Simulation summary

r2SCAN with semicore states gives an O atom (bonded to 3 In and 2 Zn at 2.09 to 2.32 Å) in amorphous InZnO_x (In/Zn = 1/1) (quenched sample no. 6, free of defects) (remark: such values missed their lab check; a learned potential made the glass) a ¹⁷O quadrupole coupling constant (C_Q) of 1.02 MHz.
G0W0@ωB97X-D3(BJ)//ωB97X-D3(BJ) predicts that gaseous SiH2(CF3) (name: dihydrido(trifluoromethyl)silicon) (remark: not checked against measurements) has a BE of occupied level 7 (levels counted from the highest, degeneracies grouped) of 16.8 eV, a BE of occupied level 8 (levels counted from the highest, degeneracies grouped) of 17.1 eV, a BE of occupied level 9 (levels counted from the highest, degeneracies grouped) of 17.5 eV, a BE of occupied level 10 (levels counted from the highest, degeneracies grouped) of 20.0 eV, a BE of occupied level 11 (levels counted from the highest, degeneracies grouped) of 20.3 eV and a BE of occupied level 12 (levels counted from the highest, degeneracies grouped) of 23.5 eV.
HSE06 on r2SCAN+rVV10 geometries gives zb-AlN:In,Y with In on 16.7% and Y on 16.7% of cation sites (stress-free, Al₃₂In₈Y₈N₄₈ SQS supercell, one configuration) (remark: this method missed its lab check) a calculated electronic band gap (counting any defect levels) of 3.4 eV.
G0W0@ωB97X-D3(BJ)//ωB97X-D3(BJ) predicts that gaseous RuI3 (name: ruthenium triiodide) (remark: not checked against measurements) has a BE of occupied level 7 (levels counted from the highest, degeneracies grouped) of 9.9 eV, a BE of occupied level 8 (levels counted from the highest, degeneracies grouped) of 10.0 eV, a BE of occupied level 9 (levels counted from the highest, degeneracies grouped) of 10.1 eV, a BE of occupied level 10 (levels counted from the highest, degeneracies grouped) of 10.4 eV, a BE of occupied level 11 (levels counted from the highest, degeneracies grouped) of 10.5 eV and a BE of occupied level 12 (levels counted from the highest, degeneracies grouped) of 10.5 eV.
PBEsol predicts that Hf randomly substituted for Al in Al (Fm3̄m) (defect-to-lattice-site ratio 12.0:100) has a mass per unit volume of 4.46 g cm⁻³ and a volume dilatation referred to a perfect lattice of as many sites (uncertain by no less than 0.5 percentage points) of 3.8 %.
PBE0-D3(BJ)/SMD//B3LYP-D4 predicts that H₂PO₄⁻ attack on a Ga(OH)₂(H₂O)-OGa(OH)₂(H₂O) cluster representing Ga₂O₃ with Ga–O bond rupture in aqueous medium (microsolvated by 3 extra waters, 1 mol/L etchant, metal binds the entering ligand first) (remark: this method missed its lab check; includes the metal's uptake of water; the metal may hold too few waters; forms with a further bridge, which can be much lower, were left out) has a Gibbs free energy change from the separated reactants to the product complex at 25 °C of -37.7 kJ/mol.
HSE06-D3(BJ) on r2SCAN+rVV10 geometries gives a single Si atom on free-standing monolayer 1H-MoS₂ with two S vacancies, one per face, as close together as possible (at its landing site) (remark: bonds of the sheet break open) a calculated HOMO–LUMO gap at the Γ point in a periodic sheet of 79 atoms of 1.63 eV.
r2SCAN+rVV10 predicts that MoCl₅ adsorbed at the a-Al₂O₃ surface with an F density of 7.2 per nm² (0.90 intact molecules per nm²) (remark: one small patch, and a learned potential made the glass; the surface is metastable, as it has a lower form; at best metastable, as a reacted form is lower in r2SCAN+rVV10) has a deformation energy of the substrate of 0.96 eV, an adsorbate distortion energy of 1.08 eV, an adsorbate-slab interaction energy, excluding deformation energies of -3.50 eV, a nonlocal vdW term of the adsorption energy of -0.42 eV, a ΔZPVE upon adsorption of 0.04 eV and a harmonic wavenumber of the highest-frequency adsorbate mode of 441 1/cm.
r²SCAN predicts that cubic ZnS (F-43m) with I on 3.12% of the S sites (8.0×10²⁰ cm⁻³) (periodic array of neutral dopants, at the undoped r2SCAN lattice, no spin-orbit coupling) (remark: not checked against measurements) has a change in VBM energy due to doping, with the host atom cores as reference of -0.026 eV, an unfolded spectral weight of the valence band maximum of 98 %, a VBM weight on I of 2.2 %, a host-core-aligned shift of the conduction band minimum (CBM) with doping of -0.038 eV, a conduction-band-edge spectral weight after doping of 95 % and an iodine character of the conduction band edge of 0.6 %.
r2SCAN on r2SCAN+rVV10 geometries predicts that an N atom (bonded to 2 C and Hf, and to Mo of the surface; one of 3 alike) of intact adsorbed Hf(NEt2)4 on clean Mo(110) (surface coverage 0.65 nm⁻²) has a ground-state q_Bader(N) of -1.26 e, a Bader charge of N with the core hole (hole charge included) of -1.20 e and a ΔN_Bader of the adsorbate (core-hole state minus ground state, overestimates charge transfer) of 0.61.
G0W0@ωB97X-D3(BJ)//ωB97X-D3(BJ) gives gaseous BMe2(Me-amd) (name: (N,N'-dimethylacetamidinato)dimethylborane) a BE of occupied level 13 (levels counted from the highest, degeneracies grouped) of 15.0 eV, a BE of occupied level 14 (levels counted from the highest, degeneracies grouped) of 15.9 eV, a BE of occupied level 15 (levels counted from the highest, degeneracies grouped) of 16.8 eV, a BE of occupied level 16 (levels counted from the highest, degeneracies grouped) of 17.0 eV and a BE of occupied level 17 (levels counted from the highest, degeneracies grouped) of 18.1 eV.
LAK on r2SCAN geometries predicts that an O atom (bonded to 2 In and 2 Zn; 2.98 Å from the defect) at an O vacancy holding one H (charge -1; as H on metal; the missing O was bonded to 3 In and 1 Zn; nearest metals In at 2.0 Å, In at 2.0 Å, Zn at 2.3 Å, In at 2.5 Å and In at 3.7 Å) in amorphous multicomponent oxide with In, Ga and Zn cations in a mole ratio of 5:1:3 (remark: such values missed their lab check; a learned potential made the glass; it may ionize in a larger cell; metals trap two of the electrons, and in HSE06 such forms are almost never as stable as charge +1) has a ¹⁷O quadrupole coupling constant (C_Q) of 1.93 MHz.
DD-PBE0 on HSE06 geometries predicts that a pair made of a Si vacancy and a vanadium dopant on a Si site in 4H-SiC (4H polytype, charge -1, spin 1, on the hexagonal site of Si and the quasi-cubic site of Si, about Cs symmetry, nucleus: V with 4 C at 1.77 to 2.01 Å, part of the defect, 3.1 Å from the atom with the most spin) (remark: not checked against measurements) has a C_Q(⁵¹V) of 6.96 MHz.
DD-PBE0 on HSE06 geometries gives Mo_Zr in baddeleyite (ZrO₂) (charge 0, spin 1, about C1 symmetry, nucleus: Zr with 7 O at 2.06 to 2.26 Å, 3.45 Å from the atom with the most spin) (remark: not checked against measurements) a ⁹¹Zr quadrupole coupling constant C_Q of -22.0 MHz.
PBEsol on r2SCAN+rVV10 geometries predicts that a ferroelectric Pca2_1 Hf₀.₅Zr₀.₅O₂(001) film sandwiched between O-terminated IrO₂(100) electrodes under short-circuit conditions (8 cation planes thick, ordered alloy, rutile IrO2 strained to fit the film, abrupt single-domain model, polarization counted from cubic fluorite, with 1/2 O added for each outermost cation at its top interface, polarized toward the top interface, reached by spontaneous reversal from the opposite polarity) (remark: not checked against measurements) has a normal component of the electric field within the film (negative if directed against the polarisation) of -5.2 MV/cm.
r2SCAN+rVV10 predicts that a surface O atom (bonded to 2 H and Zn; donating an H bond to Cl, donating 2 H bonds to O; 0.6 Å above the adsorbate-free surface's top heavy atom) beside reacted Cl2 (split into Cl (on Zn) and Cl (on O and Zn)) on hydroxylated wurtzite ZnO(0001), with 5.6 bridging OH per nm² (coverage 0.92 per nm²) (remark: the slab has an unscreened polarization field; other products may be lower) has a bonded O–H distance of 1.00 angstrom, a bonded O–Zn distance of 2.03 angstrom, a shortest donated H-bond distance d(H···O) of 1.68 angstrom and a H-to-acceptor separation in the H bond donated to chlorine of 2.52 angstrom.
transition-state theory on HSE06-D3(BJ)//r2SCAN+rVV10 gives the reaction O-H* + SiCl4 → O-SiCl3* + HCl (first ligand exchange) on β-Ga₂O₃(010) with 5.8 terminal (μ1) OH and 5.8 bridging OH per nm² (simulation cell of area 1.37 nm²) (remark: r2SCAN+rVV10 missed its lab check on barriers; a higher saddle may lie on the way) a log_10 r for barrier crossing from the gas phase (r in s⁻¹ per unoccupied site, p = 1 Torr, T = 200 °C) of 3.7, a log_10 r for barrier crossing from the gas phase (r in s⁻¹ per unoccupied site, p = 1 Torr, T = 300 °C) of 3.3 and a log_10 r for barrier crossing from the gas phase (r in s⁻¹ per unoccupied site, p = 1 Torr, T = 400 °C) of 2.9.
PBEsol on HSE06 geometries gives Sc on Mg's site next to Ti on Mg's site in MgO (Fm-3m) (charge 0, spin 3/2, about C2v symmetry, nucleus: Ti with 6 O at 2.17 to 2.23 Å, part of the defect and with the most spin) (remark: transition-metal guests' couplings missed their lab check; much of the isotropic part may be the PAW potential's error; the orbital term is left out, and may be large) a ⁴⁷Ti isotropic hyperfine coupling constant of 18.6 MHz.
harmonic transition-state theory on RPBE//rev-vdW-DF2 predicts that the reaction SiH3CH3* → CH3* + SiH3* on Ni/Si-terminated NiSi(111) precovered with 1.9 Me-amd per nm² (1.54 nm² cell, Me-amd: N,N'-dimethylacetamidinate) (remark: the barrier may be too high, as the path starts above the reactants' lowest state; the layer rearranges into a higher form than its reference, and a lower one may exist; the search may have missed a lower arrangement of the layer; only an estimate, as no saddle converged; the reactant is unbound in this method, so this means little) has a lg(k_fwd/s⁻¹) at 200 °C of -6.1, a lg(k_fwd/s⁻¹) at 300 °C of -3.1 and a lg(k_fwd/s⁻¹) at 400 °C of -1.0.
r²SCAN predicts that H_i in a-In-Sn-Zn-O (In:Sn:Zn = 4:1:1) (Sn–H–In bridge in charge state -1, Sn–H 1.82 Å, H–In 1.99 Å, min. H···O separation 2.44 Å) (remark: a learned potential made the glass; this method's wavenumbers just missed their lab check) has a frequency of the highest harmonic H mode of 1633 1/cm and a net Bader charge of H of -0.44 e.
HSE06 predicts that Ru_Al in wurtzite AlN (P6₃mc) (charge 0, spin 1/2, about C1 symmetry, nucleus: Al with 4 N at 1.88 to 1.91 Å, 3.21 Å from the atom with the most spin) (remark: the isotropic part lacks core polarization) has an isotropic hyperfine parameter a for ²⁷Al of 10.1 MHz and a ²⁷Al anisotropic hyperfine constant b (A∥ = a + 2b) of 0.75 MHz.
PBEsol on HSE06 geometries predicts that Y_La in hexagonal La₂O₃ (P3̄m1) (charge +1, spin 1/2, about C1 symmetry, nucleus: La with 7 O at 2.32 to 2.80 Å, 2.8 Å from the atom with the most spin) (remark: the isotropic part lacks core polarization) has a ¹³⁹La isotropic hyperfine coupling constant of -12.7 MHz and an anisotropic ¹³⁹La hyperfine coupling constant b (A∥ = a + 2b) of -0.59 MHz.
HSE06 gives W_Si near the SiO₂/Si₃N₄ interface (1.2 Å deep in the a-SiO₂ layer measured from interface 2, bonded to 1 N and 3 O) (remark: one site in one model; this method missed its lab check) a vertical transition level relative to the a-Si₃N₄ valence band maximum, q = +1 → 0 of 2.81 eV, a Franck-Condon relaxation energy in charge state 0 after the vertical transition from +1 of 1.04 eV, a vertical transition level relative to the a-Si₃N₄ valence band maximum, q = 0 → +1 of 0.76 eV, a Franck-Condon relaxation energy in charge state +1 after the vertical transition from 0 of 1.01 eV and a ΔQ (+1/0) of 2.3 amu^½ Å.
r2SCAN on r2SCAN+rVV10 geometries predicts that a surface N atom (bonded to 2 Si, and to Si of the adsorbate; 0.2 Å below the adsorbate-free surface's top heavy atom) beside reacted SiF4 (split into F3Si (on N and Si) and F (on Si)) on bare (0001) β-Si₃N₄ (surface coverage 0.67 nm⁻²) (remark: the surface is metastable, as it has a lower form; other products may be lower) has a ground-state q_Bader(N) of -2.30 e and a Bader charge of N with the core hole (hole charge included) of -1.71 e.
harmonic transition-state theory on rev-vdW-DF2 gives on-surface decomposition of Al(CH₃CH(CH₂)CH₃)3I* to Al(CH₃CH(CH₂)CH₃)3* and I* on Al/Cu-terminated η2-CuAl(001) (b < c < a convention) (remark: this method missed its lab check on barriers) a lg(k_fwd/s⁻¹) at 200 °C of 10.5, a lg(k_fwd/s⁻¹) at 300 °C of 11.0 and a lg(k_fwd/s⁻¹) at 400 °C of 11.3.
r2SCAN ΔSCF on r2SCAN+rVV10 geometries gives a Br atom (bonded to 2 Ti of the surface) of adsorbed atomic Br on bare C54-TiSi2(001) (coverage 0.64 per nm²) (remark: not checked against measurements; the thin slab distorts; the surface is metastable, as it has a lower form; includes a rearrangement of the slab; a bond of the surface opens) a ΔBE(Br 3d5/2) vs. Br bonded to H in HBr(g) (adsorbate-free surface work function Φ added) of -4.50 eV, a Br 3d5/2 BE shift, initial-state part (adsorbate-free surface WF added, reference: Br bonded to H in gas-phase HBr) of -0.81 eV and a Br 3d5/2 BE shift due to final-state effects, referenced to Br bound to H in HBr vapor (WF of the adsorbate-free surface added to the BE) of -3.69 eV.
LAK on r2SCAN geometries gives α-Ga₂O₃ (R-3c) with Cl/(Cl+O) = 2.08% (1.3×10²¹ cm⁻³) (without spin-orbit coupling, periodic arrangement of neutral dopant atoms, undoped bulk r2SCAN cell dimensions) (remark: the same calculation in HSE06 missed its lab check) a m*_opt (undoped host, rigid bands, same electron concentration) of 0.438 m0 and a ħω_p (unscreened, undoped host in the RBA, equal electron density) of 2.02 eV.
PBEsol on HSE06 geometries gives Bi on Ge's site next to S on Ge's site in diamond-cubic Ge (Fd-3m) (at the measured lattice, charge 0, spin 1/2, about Cs symmetry, nucleus: S with 3 Ge at 2.31 to 2.67 Å, part of the defect, 2.67 Å from the atom with the most spin) (remark: this charge is never the stable one; sensitive to the k-mesh; the isotropic part lacks core polarization) a ³³S Fermi contact hyperfine coupling of 61.5 MHz and a b(³³S) [A∥ = a + 2b] of 9.12 MHz.
transition-state theory on PBEsol with r2SCAN+rVV10's prefactor predicts that a single tin adatom on a bare GaN(101̄0) surface (remark: the same calculation in r2SCAN+rVV10 missed its lab check on barriers) has a jump rate per path in the next-easiest direction after the easiest at 25 °C of 2.7e-12 s⁻¹, a jump rate per path in the next-easiest direction after the easiest at 100 °C of 1.8e-07 s⁻¹, a jump rate per path in the next-easiest direction after the easiest at 250 °C of 0.058 s⁻¹ and a jump rate per path in the next-easiest direction after the easiest at 400 °C of 65 s⁻¹.
optB88-vdW//rev-vdW-DF2 predicts that the reaction Cu(P(CH3)3)(acac)* → Cu(CH3C(O)CHC(CH2)O)(P(CH3)3)* + H* on Al-terminated θ-CuAl2(001) precovered with 2.7 CH3CH(CH2)CH3 per nm² (1.83 nm² cell, acac: acetylacetonate) (remark: the same calculation in rev-vdW-DF2 missed its lab check on clean surfaces' barriers; the surface itself rearranges; the layer rearranges into a higher form than its reference, and a lower one may exist; the search may have missed a lower arrangement of the layer) has an apparent activation energy relative to the gas-phase reactant of -2.31 eV and a transition-state destabilization relative to the clean surface, both energies referenced to the gas (positive = less stable) of -0.12 eV.
r2SCAN+rVV10//rev-vdW-DF2 predicts that SiH3N(CH3)2 adsorbed on Co/Si-terminated CoSi(100) precovered with 4.3 PF3 per nm² (1.17 nm² cell) (remark: the same calculation in rev-vdW-DF2 missed its lab check on clean surfaces; an adsorbed state may be short-lived; it may split as it lands; the slab's lower magnetic state isn't used) has a change in adsorbate binding energy from the clean surface (positive = weakened, negative = strengthened) of 0.94 eV.
r2SCAN with half a core hole gives an O atom (neighbours Zn at 1.98 Å (which has 4 O), Zn at 2.07 Å (4 O), In at 2.14 Å (6 O), In at 2.24 Å (5 O)) in amorphous multicomponent oxide with In, Ga and Zn cations in a mole ratio of 1:1:2 (quenched sample no. 6, free of defects, convolved with a 1 eV broadening function, energies calibrated on the observed peak of ZnO) (remark: not checked against measurements; a learned potential made the glass) an O K-edge absorption cross section at the 1st of 3 peaks of 0.86 Mb, a X-ray absorption cross-section σ at the 2nd of 3 O K-edge peaks of 1.09 Mb and a σ_peak (O K-edge XAS, peak 3 of 3) of 0.47 Mb.